First-principles data

* TiB2 (P6/mmm, no. 191), N(i), most stable site, N next to 2 B, host B displaced off the lattice sites: r2SCAN meta-GGA shortest N-B distance 1.34 Å, distance of N from the nearest ideal B site (a vacated one) 0.87 Å